Calculated properties

formula	space group	method	result
Co2 Ir1 W1	Ama2	r2SCAN	field gradient Vzz (W) 12.1 ×10²¹ V/m²; field gradient's asymmetry (W) 0.08
C$_{16}$H$_{11}$N$_{3}$	P-1	r2SCAN+rVV10	distance to the next valence band 0.21 eV
Pt5Cu3	P1	r2SCAN	colour CIELAB (L*) 87; colour CIELAB (a*) 1; colour CIELAB (b*) 4; colour CIELAB (C*) 4
Ag1 Ni3 Sn4 Y2	P-4m2	r2SCAN	mean Bader basin volume (Y) 17.1 Å³; mean Bader basin volume (Ni) 17.1 Å³; mean Bader basin volume (Ag) 20.8 Å³; mean Bader basin volume (Sn) 23.4 Å³
Mg5InAl	C2/c	r2SCAN	interband ε2 (3 eV) 5.2; interband ε2 (5 eV) 0.94
Br2 F1 Mn1 Tl1	P4/mmm	r2SCAN+U+rVV10	distance to the next valence band of its spin 0.41 eV
Pa1 S6 Tl2 Y2	C2/m	r2SCAN+rVV10	electron mass (along b) 1.9 m_e; electron mass (at 12° from a) 2.3 m_e; electron mass (at 12° from the normal to the ab plane) 4.8 m_e
Al3 Ru4 Sc2	P-3m1	r2SCAN	permittivity at 633 nm (ε1) 1.7; permittivity at 633 nm (ε2) 25